First-principles data

The reaction O-H* + Ru(acac)2(CO)2 → O-Ru(acac)(CO)2* + Hacac (Ru(acac)2(CO)2 = bis(acetylacetonato)dicarbonylruthenium) at a full inhibitor layer of acetic acid (bound by AcOH + OH* → C2H3O2* + H2O; 0.7 per nm²) on SiOCH, modeled as methylated amorphous SiO2 with 2.8 Si-CH3 and 1.4 OH per nm² (1.45 nm² supercell) was studied in ωB97M-V//r2SCAN+rVV10 (remark: not checked against measurements; from a constrained structure, not a true saddle; one patch of a glass that a learned potential made; the slab may have a lower form; the top may be a constrained point on the way into the layer), where its E_TS relative to the separated reactants equals 0.88 eV and its ΔE‡ shift of the TS level by the inhibitor (inhibited − uninhibited, best site on each) equals 0.68 eV. MoCl5 adsorbed on a full inhibitor layer of 1,2-ethanedithiol (bound by ethanedithiol → C2H5S2* + ½ H2; 3.4 per nm²), less one molecule per cell, on clean (110) facet of W (1.48 nm² supercell) was studied in r2SCAN+rVV10 (remark: the inhibitors move aside, over an unknown barrier), where its closest approach of the molecule's Cl to any surface W atom equals 2.50 Å, its closest approach of the molecule's Mo to any surface W atom equals 2.53 Å, its vertical distance of the precursor's Mo above the undisturbed layer's highest heavy atom equals -1.2 Å and its q_Bader of the adsorbed molecule equals -1.97 e. Within transition-state theory on rev-vdW-DF2//r2SCAN+rVV10, the reaction [C7H17NO2Si]H* + Hf(NMe2)4 → [C7H17NO2Si]Hf(NMe2)3* + HNMe2 (Hf(NMe2)4 = tetrakis(dimethylamido)hafnium) at a full inhibitor layer of (3-aminopropyl)triethoxysilane (bound by APTES + H* → SiC7H18NO2* + C2H6O; 1.7 per nm²), less one molecule per cell, on amorphous HfO2 with 6.7 OH per 100 Å² of surface (surface cell area 1.19 nm², p = 10 Pa) (remark: not checked against measurements; one patch of a glass that a learned potential made; the reference layer relaxed to a lower form; with estimated vibrations) is found to have a log10 of the surface reaction rate constant relative to the adsorbed state, k in s⁻¹, T = 250 °C of -3.0. Within transition-state theory on r2SCAN+rVV10, WOCl4 adsorbed on a full inhibitor layer of butanethiol (bound by BuSH → C4H9S* + ½ H2; 5.6 per nm²), less one molecule per cell, on clean TiN(100) (surface cell area 1.78 nm², p = 10 Pa) (remark: not checked against measurements; it binds more strongly between the inhibitors; rates may be too high at low temperature; the adsorbed precursor is ionized, so this holds only at about one per cell; the reference layer relaxed to a lower form; with estimated vibrations) is found to have a base-10 logarithm of the equilibrium fractional coverage of the intact adsorbate at 400 °C, without reactions of -6.5. Dicobalt hexacarbonyl tert-butylacetylene adsorbed on a full inhibitor layer of (dimethylamino)trimethylsilane (bound by SiMe3(NMe2) → SiC5H14N* + ½ H2; 1.9 per nm²), less one molecule per cell, on clean (0001) facet of Ru (surface cell area 1.57 nm², p = 10 Pa) was studied in transition-state theory on r2SCAN+rVV10 (remark: not checked against measurements; with estimated vibrations), where its base-10 logarithm of the equilibrium fractional coverage of the intact adsorbate at 250 °C, without reactions equals 0.0. Within transition-state theory on HSE06-D3(BJ)//r2SCAN+rVV10, the reaction O-H* + MoO2Cl2 → O-MoO2Cl* + HCl at a full inhibitor layer of (dimethylamino)trimethylsilane (bound by SiMe3(NMe2) + H* → SiC3H9* + C2H7N; 3.3 per nm²), less one molecule per cell, on Si-OH/Ge-H-terminated Si0.5Ge0.5(100), every dimer having OH on its Si and H on its Ge, on alternate sides of the row (surface cell area 1.22 nm², p = 10 Pa) (remark: not checked against measurements; one random arrangement of the alloy; with estimated vibrations) is found to have an Arrhenius activation energy for reaction from the adsorbed state (400 °C) of 0.74 eV, a log10 of the surface reaction rate constant relative to the adsorbed state, k in s⁻¹, T = 400 °C of 7.7, a lg(k_rev/s⁻¹), T = 400 °C of 10.6 and a log10 of the reactive sticking probability at 400 °C of -3.2. The reaction Mo(PhEt)2 → Mo(PhEt)* + PhEt (Mo(PhEt)2 = bis(ethylbenzene)molybdenum) on bare amorphous Al2O3 substrate (1.11 nm² supercell) was studied in r2SCAN+rVV10 (remark: this method missed its lab check on barriers; a lower path may exist; crowded by its periodic images; from a constrained structure, not a true saddle; includes a rearrangement of the surface; one patch of a glass that a learned potential made), where its ΔE‡ (from the adsorbed state) equals 1.32 eV. The reaction C4H12NSi* + H2O → C4H13NOSi + H* at a full inhibitor layer of bis(dimethylamino)dimethylsilane (bound by SiMe2(NMe2)2 + H* → SiC4H12N* + C2H7N; 2.0 per nm²) on amorphous MoO3 with 4.1 × 10¹⁴ OH/cm² (model of Mo native oxide) (surface cell area 1.46 nm², p = 10 Pa) was studied in transition-state theory on optB88-vdW//r2SCAN+rVV10 (remark: r2SCAN+rVV10 missed its lab check on layers' densities and losses; from a constrained structure, not a true saddle; one patch of a glass that a learned potential made; with estimated vibrations), where its Arrhenius activation energy for reaction from the adsorbed state (250 °C) equals 0.73 eV, its log10 of the surface reaction rate constant relative to the adsorbed state, k in s⁻¹, T = 250 °C equals 8.3 and its log10 of the reactive sticking probability at 250 °C equals -8.0. The reaction [C6H5N]H* + Ru(EtCp)2 → [C6H5N]Ru(EtCp)* + EtCpH (Ru(EtCp)2 = bis(ethylcyclopentadienyl)ruthenium) at a full inhibitor layer of aniline (bound by aniline → C6H6N* + H*; 2.7 per nm²), less one molecule per cell, on bare NiSi(010), in the setting Pnma, whose b is the shortest axis (1.13 nm² cell, gas at 10 Pa) was studied in transition-state theory on r2SCAN+rVV10 (remark: not checked against measurements; crowded by its periodic images; from a constrained structure, not a true saddle; the final products' energy is unknown; the slab has a lower form; with estimated vibrations), where its lg(r_net / s⁻¹) per site, competing pathways excluded, T = 150 °C equals -35.2, its lg(r_net / s⁻¹) per site, competing pathways excluded, T = 250 °C equals -28.6 and its lg(r_net / s⁻¹) per site, competing pathways excluded, T = 350 °C equals -24.2. Within transition-state theory on rev-vdW-DF2//r2SCAN+rVV10, the reaction N-H* + Ru(EtCp)2 → N-Ru(EtCp)* + EtCpH (Ru(EtCp)2 = bis(ethylcyclopentadienyl)ruthenium) at a full inhibitor layer of phenol (bound by phenol → C6H5O* + H*; 1.7 per nm²), less one molecule per cell, on NH2/NH-terminated amorphous Si3N4 (4.3 NH2/nm², 4.3 NH/nm²) (surface cell area 1.16 nm², p = 10 Pa) (remark: not checked against measurements; an unconfirmed saddle; its edge-sharing tetrahedra may be unusually reactive; one patch of a glass that a learned potential made; the slab has a lower form; with estimated vibrations) is found to have an Arrhenius activation energy for reaction from the adsorbed state (250 °C) of 2.23 eV, a log10 of the surface reaction rate constant relative to the adsorbed state, k in s⁻¹, T = 250 °C of -8.6, a lg(k_rev/s⁻¹), T = 250 °C of 9.5 and a log10 of the reactive sticking probability at 250 °C of -20.3. The reaction HfCl4 → HfCl3* + Cl* at a full inhibitor layer of FC6H4NH2 (bound by FC6H4NH2 → C6H5NF* + ½ H2; 5.4 per nm²), less one molecule per cell, on bare Cu(111) (1.48 nm² cell) was studied in optB88-vdW//r2SCAN+rVV10 (remark: not checked against measurements; the inhibitors move aside, over an unknown barrier), where its energy of the adsorbed products relative to the separated reactants equals 0.34 eV. Within transition-state theory on optB88-vdW//r2SCAN+rVV10, the reaction Si-H* + MoO2Cl2 → Si-MoO2Cl* + HCl (with one of its O inserted into a bond of the surface) on Si(100) (2×1) reconstructed surface with every dimer atom capped by one H (surface cell area 1.18 nm², p = 10 Pa) (remark: r2SCAN+rVV10 missed its lab check on sticking probabilities; a lower, reacted state exists; a spin crossing wasn't calculated; a structure isn't fully relaxed; other bonds change too; the saddle may be that of another motion; with estimated vibrations) is found to have a lg(r_net / s⁻¹) per site, competing pathways excluded, T = 150 °C of -7.4, a lg(r_net / s⁻¹) per site, competing pathways excluded, T = 250 °C of -5.9, a lg(r_net / s⁻¹) per site, competing pathways excluded, T = 350 °C of -4.9 and a lg(r_net / s⁻¹) per site, competing pathways excluded, T = 450 °C of -4.2. The reaction [C6H6N]* + Ru(tmm)(CO)3 → [C6H6N]Ru(tmm)(CO)2* + CO (Ru(tmm)(CO)3 = tricarbonyl(trimethylenemethane)ruthenium) at a full inhibitor layer of aniline (bound by aniline → C6H6N* + ½ H2; 3.0 per nm²) on bare Rh(111) (0.99 nm² cell, gas at 10 Pa) was studied in transition-state theory on rev-vdW-DF2//r2SCAN+rVV10 (remark: not checked against measurements; an unconfirmed saddle; its electronic state is in doubt; r2SCAN+rVV10's magnetism here may be an artefact; with estimated vibrations), where its lg(r_net / s⁻¹) per site, competing pathways excluded, T = 150 °C equals -17.2, its lg(r_net / s⁻¹) per site, competing pathways excluded, T = 250 °C equals -14.4 and its lg(r_net / s⁻¹) per site, competing pathways excluded, T = 350 °C equals -12.4. Within transition-state theory on rev-vdW-DF2//r2SCAN+rVV10, tricarbonyl(trimethylenemethane)ruthenium adsorbed on a full inhibitor layer of acetylacetone (enol) (bound by Hacac + OH* → C5H7O2* + H2O; 2.5 per nm²), less one molecule per cell, on disordered RuO2 adlayer on Ru(0001) with surface OH coverage of 3.8 per nm² (model of native RuOx on Ru) (surface cell area 1.57 nm², p = 10 Pa) (remark: not checked against measurements; its electronic state is in doubt; one patch of a glass that a learned potential made; with estimated vibrations) is found to have a base-10 logarithm of the equilibrium fractional coverage of the intact adsorbate at 250 °C, without reactions of -6.9. Within r2SCAN+rVV10, the reaction MoO2Cl2 → MoO2Cl* + Cl* at a full inhibitor layer of butanethiol (bound by BuSH → C4H9S* + ½ H2; 5.0 per nm²) on Mo(110) with a (2×1) overlayer of 0.5 ML O in threefold hollow sites (1.82 nm² supercell) (remark: not checked against measurements; from a constrained structure, not a true saddle; the inhibitors move aside, over an unknown barrier; the top may be a constrained point on the way into the layer) is found to have an E_TS relative to the separated reactants of 0.21 eV and a ΔE‡ shift of the TS level by the inhibitor (inhibited − uninhibited, best site on each) of 2.33 eV. Within transition-state theory on r2SCAN+rVV10, the reaction [C4H9O3P]H* + HfCl4 → [C4H9O3P]HfCl3* + HCl at a full inhibitor layer of butylphosphonic acid (bound by BuPO3H2 → PC4H10O3* + ½ H2; 5.2 per nm²) on bare cubic TaN(100), distorted (1.54 nm² cell, gas at 10 Pa) (remark: not checked against measurements; a higher saddle may lie on the way; from a constrained structure, not a true saddle; the ideal slab's distortion is peculiar to this cell; the separated products may be too high; with estimated vibrations) is found to have a lg(r_net / s⁻¹) per site, competing pathways excluded, T = 150 °C of -25.4, a lg(r_net / s⁻¹) per site, competing pathways excluded, T = 250 °C of -20.8 and a lg(r_net / s⁻¹) per site, competing pathways excluded, T = 350 °C of -17.6.